Computed values

In$_{2}$MgO$_{6}$Ti in R3, No. 146 was studied in r²SCAN, where its hole mass (in the ab plane) equals 3.7 m_e and its hole mass (along c) equals 7.7 m_e.